crystal  symmetry  system  method  remark  result
tetragonal CsK₂OsO₄(1 0 0) surface  I4̄m2, No. 119  12.8 Å film  DFT-HSE06  -  ionization potential (IP) 3.92 eV
monoclinic MoTe₂  P2₁/m, No. 11  2D slab, 2 layers  mTASK  doubtful: the average over energy may be far from the value at the Fermi level itself, and can even change the other way  DOS within ~0.2 eV of E_F 0.145 states/eV per atom
W3Cr  Fm-3m  (110) surface, 4.4 Å film  DFT-r2SCAN  -  average nearest-neighbor distance ⟨d_NN⟩ 2.486 Å; slab thickness between the outermost nuclei 2.175 Å; separation of the closest pair of atoms 2.454 Å
rhombohedral BaSrPdGa(112̄0) surface  R3m, No. 160  6.7 Å film  rev-vdW-DF2  -  calculated band gap 0.00 eV
tetragonal BaAu₂GaGe  I4̄m2, No. 119  -  SG4  doubtful: it includes the strain energy of another functional's geometry  E_f -0.53 eV per atom
monoclinic MgSnAt₄  C2/m, No. 12  -  vdW-DF-cx  doubtful: it includes the strain energy of another functional's geometry  E_f -0.79 eV per atom
tetragonal FePd₄  I4/m, No. 87  -  DFT (LDA)  doubtful: it includes the strain energy of another functional's geometry  E_f 0.00 eV per atom
tetragonal Y₄P₃Se  I4/mmm, No. 139  neutral P-site vacancy (site 1 of 2), 32-atom cell, from the pure elements  DFT (LDA)  doubtful: it includes the strain energy of another functional's geometry  defect formation energy 4.08 eV
monoclinic ordered CuHg₂AlTe₁.₅Se₂.₅  Pm, No. 6  -  PET-OMat-S (machine-learned potential)  -  isotropic aggregate V_S 1.645 km s⁻¹; Debye temperature derived from elastic moduli 180.1 K
Co2FeAl  Fm-3m  Ru substituting for Co, 12.5% Ru  SCAN+rVV10  -  DOS within ~0.4 eV of E_F 0.380 states/eV per atom; spin polarization P close to the Fermi level 10.18 %; total spin magnetic moment of the cell 19.03 Bohr magnetons; largest single-site spin moment (m_max) 2.909 Bohr magnetons
Pb3Hg3SeTe2S3  Cm  -  DFT (LDA)  doubtful: it includes the strain energy of another functional's geometry  E_f -0.30 eV per atom
α-SnS  -  Rh-on-Sn substitution, 1 in 16  DFT (LDA)  -  total spin magnetic moment of the cell 0.999 Bohr magnetons; largest single-site spin moment (m_max) 0.425 Bohr magnetons
hexagonal TaIrRh(101̄0) surface  P6₃/mmc, No. 194  15.2 Å film  rMS-RPBEl  -  electron work function 3.77 eV
LaTi2Ga4  I4/mmm  (101) surface, 12.7 Å film  WC  doubtful: it includes the strain energy of another functional's geometry  surface energy σ 1.36 J m-2
rhombohedral ordered Sc₀.₄In₀.₄Al₀.₂N  R3̄m, No. 166  neutral Sc-site vacancy, 40-atom cell  DFT-r2SCAN  -  average displacement of first-nearest-neighbor atoms away from the defect site 0.124 Å; maximum host-atom displacement 0.155 Å
cubic Fe₃Pt  Pm3̄n, No. 223  neutral Pt-site vacancy, 32-atom cell  r2SCAN+rVV10  -  DOS within ~0.4 eV of E_F 0.601 states/eV per atom; spin polarization P close to the Fermi level -55.39 %; total spin magnetic moment of the cell 73.16 Bohr magnetons; largest single-site spin moment (m_max) 3.063 Bohr magnetons
fcc Fe  -  substitutional Zn atom, 1 in 27  DFT-r2SCAN  -  lattice parameter a 3.653 Å; ⟨d_NN⟩ (dopant site, 12-fold coordination) 2.571 Å; per-atom volume change ΔV/V_0 -0.002 %
monoclinic Sc₅S₆(0 1 0) surface  C2/m, No. 12  10.9 Å film  DFT-HSE06  -  calculated band gap 0.00 eV
tetragonal CaIr₂Sn₂  P4/nmm, No. 129  -  SCAN+rVV10  -  DOS within ~0.2 eV of E_F 0.419 states/eV per atom
tetragonal ordered CuIn₀.₅Ga₀.₅S₂  I4̄2m, No. 121  -  GW (G₀W₀@r2SCAN)  -  calculated largest gap near E_F 0.940 eV; calculated E_gap (HOMO-LUMO) 0.940 eV
Cs4AuBr3  Cmmm  -  DFT-HSE06  -  calculated largest gap near E_F 3.896 eV; calculated E_gap (HOMO-LUMO) 3.896 eV
tetragonal LiPdH(1 1 0) surface  P4/mmm, No. 123  3.9 Å film  WC  doubtful: it includes the strain energy of another functional's geometry  surface energy σ 1.21 J m-2
rhombohedral AgCl(112̄0) surface  R3m, No. 160  6.3 Å film  HSE12  doubtful: it includes the strain energy of another functional's geometry  surface energy σ 0.15 J m-2
Cr3Si-type Nb₃Al  -  Ag-on-Nb substitution, 1 in 24  OFR2  doubtful: it includes the strain energy of another functional's geometry  substitutional energy 0.34 eV